Calculated properties

ZrPtGa5 in P4/mmm by DFT-r2SCAN -> ρλ along the worst axis 21.7 ×10⁻¹⁶ Ω m²
ordered Zr<sub>0.5</sub>Ti<sub>0.5</sub>Zn<sub>3</sub> in #187 by DFT-r2SCAN -> ρλ along the worst axis 15.7 ×10⁻¹⁶ Ω m²
Ni<sub>5</sub>Pd<sub>7</sub> in #12 by DFT-r2SCAN -> ρλ along the worst axis 12.5 ×10⁻¹⁶ Ω m², spin polarization P of the electric current 48 %
Sr<sub>2</sub>Ni<sub>5</sub>Cu<sub>12</sub> in #166 by DFT-r2SCAN -> ρλ along the worst axis 18.5 ×10⁻¹⁶ Ω m², spin polarization P of the electric current 29 %
NbSi in #19 by DFT-r2SCAN -> ρλ along the worst axis 46.7 ×10⁻¹⁶ Ω m²
Ti<sub>4</sub>Ta<sub>2</sub>NbMo<sub>2</sub> in #2 by DFT-r2SCAN -> ρλ along the worst axis 12.4 ×10⁻¹⁶ Ω m²
La<sub>4</sub>Co<sub>2</sub>Ni<sub>5</sub> in #10 by DFT-r2SCAN -> ρλ along the worst axis 44.5 ×10⁻¹⁶ Ω m²
La<sub>2</sub>Ag<sub>3</sub>AuZn<sub>4</sub> in #115 by DFT-r2SCAN -> ρλ along the worst axis 25.7 ×10⁻¹⁶ Ω m²
Cr4Mn3 in I4/mmm by DFT-r2SCAN -> ρλ along the worst axis 18.5 ×10⁻¹⁶ Ω m²
Ti<sub>2</sub>Ge in #140 by DFT-r2SCAN -> ρλ along the worst axis 26.4 ×10⁻¹⁶ Ω m²
LaNi<sub>3</sub>Zn<sub>9</sub> in #12 by DFT-r2SCAN -> ρλ along the worst axis 17.0 ×10⁻¹⁶ Ω m²
W<sub>2</sub>MoCoB<sub>3</sub> in #63 by DFT-r2SCAN -> ρλ along the worst axis 22.6 ×10⁻¹⁶ Ω m²
K<sub>3</sub>Hg<sub>11</sub> in #71 by DFT-r2SCAN -> ρλ along the worst axis 35.1 ×10⁻¹⁶ Ω m²
Ca<sub>2</sub>Pt<sub>4</sub>CuGe<sub>3</sub> in #115 by DFT-r2SCAN -> ρλ along the worst axis 31.3 ×10⁻¹⁶ Ω m²
Y<sub>4</sub>GaSb in #15 by DFT-r2SCAN -> ρλ along the worst axis 57.9 ×10⁻¹⁶ Ω m², spin polarization P of the electric current 9 %
ScRuGa<sub>2</sub> in #11 by DFT-r2SCAN -> ρλ along the worst axis 24.6 ×10⁻¹⁶ Ω m²